monoclinic hafnium(IV) oxide [P2₁/c], missing O atom adjacent to Ba on the Hf site (V_O–Ba_Hf), global-minimum configuration found for each charge state; HSE06 (remark: the supercell may bias an open shell's anisotropy; not checked against measurements); CTL (-1/-2) referenced to the valence band edge, cell volume changed hydrostatically by -1.5%: 5.218 eV; CTL (-1/-2) referenced to the valence band edge, cell volume changed hydrostatically by +1.5%: 5.113 eV; CTL (-1/-2) referenced to the valence band edge, -2% in-plane biaxial strain on (001): 5.356 eV; CTL (-1/-2) referenced to the valence band edge, +2% in-plane biaxial strain on (001): 5.005 eV; ε(-1/-2) − E_VBM under [100] uniaxial stress at -1% strain: 5.219 eV; ε(-1/-2) − E_VBM under [100] uniaxial stress at +1% strain: 5.098 eV